ordered Ba₀.₅Sr₀.₅ZrO₃ in P4/mmm
functional: a search for surface states (r2SCAN)
remark: may differ on a face or cut of like energy
calculated reach of filled surface states into the gap: 0.41 eV

SrSiN2 in P21/c
functional: a search for surface states (r2SCAN)
calculated reach of filled surface states into the gap: 0.00 eV

Hf₂Ba₃O₇ in I4/mmm
functional: a search for surface states (r2SCAN)
calculated reach of filled surface states into the gap: 0.03 eV